DFT results

* lead metaniobate (space group C2/m): DD-PBE0+SOC calculated smallest direct gap 4.348 eV
* InAl3PSb3 (space group R3m), -1% uniaxial strain along [11-20]: DD-r2SCANH+SOC calculated smallest direct gap 0.915 eV
* ordered In0.4Al0.6As (space group I-4m2): OFR2 calculated smallest direct gap 1.061 eV
* chalcopyrite zinc tin phosphide (space group I-42d), +2.4% biaxial strain in the (100) plane: PBEsol calculated smallest direct gap 0.520 eV [experiment: unstrained ZnSnP2 (chalcopyrite, I-42d): band gap = 1.45 eV]
* FrCs2I2Br (space group Cm): r2SCAN0 calculated smallest direct gap 5.673 eV
* SnPtS4 (space group P-3m1): r2SCAN+rVV10 calculated smallest direct gap 1.684 eV
* rock-salt ZnO (space group Fm-3m), +0.75% biaxial strain in the (110) plane: GLLB-SC calculated smallest direct gap 3.288 eV [experiment: unstrained ZnO (P63mc): band gap = 3.3 eV (298 K)]
* fluorite-type BaBr2 (space group Fm-3m): revPBE0 calculated smallest direct gap 6.762 eV